Computed values

## rhombohedral GaInAsP in R3m, at 600 kelvin
r²SCAN+rVV10 results
lattice thermal conductivity within one 100 nm grain (a): 5.1 W/(m K)
lattice thermal conductivity within one 100 nm grain (b): 5.1 W/(m K)
lattice thermal conductivity within one 100 nm grain (c): 3.7 W/(m K)

## tetragonal In5AgSe4S4 in P-42m
HSE06 + SOC results
undoped conductivity over relaxation time (a, 900 K): 0.0064 ×10¹⁸ per Ω m s
undoped conductivity over relaxation time (c, 900 K): 0.0050 ×10¹⁸ per Ω m s

## monoclinic SrScO5As in C2/c
r2SCAN results
highest polar longitudinal frequency: 875 cm-1

## B2 RhTi
r2SCAN results
remark: has imaginary modes
most imaginary phonon frequency: -47 cm-1
highest phonon frequency: 267 cm-1

## rhombohedral FeBiF6 in R-3
r²SCAN+U results
remark: has imaginary modes
most imaginary phonon frequency: -23 cm-1
highest phonon frequency: 589 cm-1
highest longitudinal phonon frequency at gamma: 582 cm-1

## trigonal In2AuPd3Ca2 in P3m1, calcium 2p core state, reference: calcium, in space group 225
r2SCAN results
binding energy from the Fermi level: 345.38 eV
binding energy shift: -0.82 eV
initial state part of the shift: -1.48 eV
screening part of the shift: 0.66 eV

## monoclinic SnZnCu2Te2Se2 in C2, holes
r²SCAN + SOC results
remark: The undoped crystal's own electrons and holes change the coefficient by 10 μV/K or more up to 10¹⁹ per cm³ at 300 K, up to 10²⁰ at 600 K and up to 10²⁰ at 900 K, and the second set's often at heavier doping and lower temperature too. Those values, of which some even have their sign reversed, hang on the gap, and on giving electrons and holes the same relaxation time. r2SCAN usually makes a gap too narrow. HSE06 gives these bands a gap of 0.50 eV
highest power factor over relaxation time (300 K): 8.6 ×10¹⁰ W/(m K² s)
highest power factor over relaxation time (600 K): 30 ×10¹⁰ W/(m K² s)
highest power factor over relaxation time (900 K): 54 ×10¹⁰ W/(m K² s)

## tetragonal PaCl4F in I4/m
r²SCAN+rVV10 results
highest phonon frequency: 483 cm-1
highest longitudinal phonon frequency at gamma: 461 cm-1

## trigonal Sc2C in P-3m1
r2SCAN results
net magnetic moment: 0.00 μB per atom

## orthorhombic AlScZnO4 in Imma
r2SCAN results
rms displacement along one axis at 0 K (Zn): 0.041 Å
rms displacement along one axis at 0 K (Sc): 0.040 Å
rms displacement along one axis at 0 K (Al): 0.044 Å
rms displacement along one axis at 0 K (O): 0.051 Å

## monoclinic CoSb2, CB electrons
r²SCAN + SOC results
remark: The undoped crystal's own electrons and holes change the coefficient by 10 μV/K or more up to 10²¹ per cm³ at 300 K, up to 10²¹ at 600 K and up to 10²¹ at 900 K, and the second set's often at heavier doping and lower temperature too. Those values, of which some even have their sign reversed, hang on the overlap, and on giving electrons and holes the same relaxation time. HSE06 gives these bands no gap
Seebeck coefficient at 900 K (doping 1e+18 per cm³): -9 μV/K
Seebeck coefficient at 900 K (doping 1e+19 per cm³): -10 μV/K
Seebeck coefficient at 900 K (doping 1e+20 per cm³): -23 μV/K
Seebeck coefficient at 900 K (doping 1e+21 per cm³): -95 μV/K

## CaPbMnCl6 in P-31c
r²SCAN+U+rVV10 results
remark: without LO-TO splitting
highest zone-center phonon frequency: 296 cm⁻¹